Simulation summary

ωB97X-D3(BJ) predicts that the TS for the gas-phase reaction of Si(OCH3)3(CH2CH2CH3) with SiH3OH to give Si(OCH3)2(OSiH3)(CH2CH2CH3) and CH3OH (singlet path; second reactant: a molecular model of a lone silanol, in its smallest model; surface modeled: silica) has a modulus of the imaginary frequency ω‡ of 778 1/cm and a Σq_Hirshfeld (atoms of reactant 1) of 0.09 e.